DFT results

reaction Ru(cymene)(chd)* → Ru(chd)* + cymene* on Ru(0001) precovered with 5.7 NH per nm², 1.59 nm² cell, chd: 1,3-cyclohexadiene, cymene: p-cymene by harmonic transition-state theory on r²SCAN+rVV10//rev-vdW-DF2 (remark: the same calculation in rev-vdW-DF2 missed its lab check on clean surfaces' barriers; the path may rise further; only an estimate, as no saddle converged; may be too fast, as any rise to the separated fragments isn't counted) => log10 k$_{f}$(200 °C) in s⁻¹ 0.9, log10 k$_{f}$(300 °C) in s⁻¹ 2.8, log10 k$_{f}$(400 °C) in s⁻¹ 4.2
breakup of surface-bound H$_{2}$ into 2 adsorbed H on Mo$_{5}$Si$_{3}$(110) terminated by Si by harmonic transition-state theory on r²SCAN+rVV10//rev-vdW-DF2 (remark: the same calculation in rev-vdW-DF2 missed its lab check on barriers; the path may rise further; probably too high; only an estimate, as no saddle converged) => log10 k$_{f}$(200 °C) in s⁻¹ 11.1, log10 k$_{f}$(300 °C) in s⁻¹ 11.3, log10 k$_{f}$(400 °C) in s⁻¹ 11.4, log10(k$_{rev}$/s⁻¹) at 300 °C, per site at unit coverages 4.7, log10 of the fraction of gas-phase collisions with the surface that lead to reaction at 300 °C -0.4
reaction Hf(NH2)CpCl* → Hf(NH2)(Cp)* + Cl* on Hf/N-terminated HfN(100) by harmonic transition-state theory on rev-vdW-DF2 (remark: this method missed its lab check on barriers) => log10 k$_{f}$(200 °C) in s⁻¹ 7.4, log10 k$_{f}$(300 °C) in s⁻¹ 8.3, log10 k$_{f}$(400 °C) in s⁻¹ 8.9, log10(k$_{rev}$/s⁻¹) at 300 °C, per site at unit coverages 9.1
the reaction AlHBr2* → AlBr2* + H* on Al-terminated D023-ZrAl3(110) by harmonic transition-state theory on RPBE//rev-vdW-DF2 => log10 k$_{f}$(200 °C) in s⁻¹ 10.6, log10 k$_{f}$(300 °C) in s⁻¹ 11.1, log10 k$_{f}$(400 °C) in s⁻¹ 11.5, log10(k$_{rev}$/s⁻¹) at 300 °C, per site at unit coverages 11.6, log10 of the fraction of gas-phase collisions with the surface that lead to reaction at 300 °C 0.0
elementary step MoO$_{2}$I$_{2}$* + * → MoO$_{2}$I* + I* on Mo(111) by harmonic transition-state theory on RPBE//rev-vdW-DF2 (remark: a bond is so stretched that an adsorbate may be little more than its pieces; it probably has a faster way to split) => log10 k$_{f}$(200 °C) in s⁻¹ 6.9, log10 k$_{f}$(300 °C) in s⁻¹ 7.8, log10 k$_{f}$(400 °C) in s⁻¹ 8.5
surface dissociation step CHCOH* + * → CCOH* + H* on Al/Ru-terminated RuAl(110) by harmonic transition-state theory on rev-vdW-DF2 (remark: this method missed its lab check on barriers) => log10 k$_{f}$(200 °C) in s⁻¹ 5.3, log10 k$_{f}$(300 °C) in s⁻¹ 6.8, log10 k$_{f}$(400 °C) in s⁻¹ 7.9, log10(k$_{rev}$/s⁻¹) at 300 °C, per site at unit coverages 7.2, log10 of the fraction of gas-phase collisions with the surface that lead to reaction at 300 °C 0.0
elementary step CH$_{3}$CH$_{2}$CH$_{2}$* + * → CH$_{3}$CH$_{2}$CH* + H* on Ir(100) by harmonic transition-state theory on rev-vdW-DF2 (remark: this method missed its lab check on barriers) => log10 k$_{f}$(200 °C) in s⁻¹ 12.6, log10 k$_{f}$(300 °C) in s⁻¹ 12.7, log10 k$_{f}$(400 °C) in s⁻¹ 12.7, log10(k$_{rev}$/s⁻¹) at 300 °C, per site at unit coverages 7.6
the reaction cyclo[CH2CH2CH2CHCH]* → cyclo[CH2CH2CHCHCH]* + H* on Al/Cu-terminated η2-CuAl(001) (axes b < c < a) by harmonic transition-state theory on optB88-vdW//rev-vdW-DF2 (remark: the same calculation in rev-vdW-DF2 missed its lab check on barriers) => log10 k$_{f}$(200 °C) in s⁻¹ 3.1, log10 k$_{f}$(300 °C) in s⁻¹ 4.8, log10 k$_{f}$(400 °C) in s⁻¹ 6.1, log10(k$_{rev}$/s⁻¹) at 300 °C, per site at unit coverages 5.8, log10 of the fraction of gas-phase collisions with the surface that lead to reaction at 300 °C -0.7